* loss of one H atom from adsorbed CH2OH to the surface, forming CHOH* and H*, on Al-terminated Al3Ta(110): optB88-vdW//rev-vdW-DF2 (remark: the same calculation in rev-vdW-DF2 missed its lab check) activation energy (Ea) relative to the adsorbed reactant state 1.64 eV
* gaseous SnI⁻, triplet, anion of: tin monoiodide: ωB97X-D3(BJ) Sn Hirshfeld charge -0.54 e, I Hirshfeld charge -0.47 e, unpaired spin population on tin from Hirshfeld analysis 1.86, unpaired spin population on iodine from Hirshfeld analysis 0.14
* iridium in place of an titanium atom in amorphous TiSi, average over sites: DFT-r2SCAN (remark: not checked against measurements; a learned potential made the glass; some hops differ from the host atom's; sites were chosen for an easy hop of the host's atom) attractive interaction energy with a neighbouring Ti vacancy (negative if repulsive) -0.16 eV, vacancy-mechanism activation energy referenced to Ti self-diffusion, ΔEm − Eb with Eb positive for attraction 0.02 eV
* Si–O bond-breaking reaction of Si(SiH3)3-OH (a cluster representing silicon) with H3PO4 in water, with 3 extra water molecules treated explicitly, 1 mol L⁻¹ etchant, direct pathway involving no adduct: r2SCAN-D4/SMD//B3LYP-D4 (remark: this method missed its lab check) G(reactant complex) − G(separated reactants) at 25 °C 14.7 kJ/mol, Gibbs energy of the transition state relative to the separated reactants (Si-O forms, Si-O breaks and H transfer, 25 °C) 60.3 kJ/mol, relative Gibbs energy of the post-reaction complex (25 °C, separated reactants as zero) 2.9 kJ/mol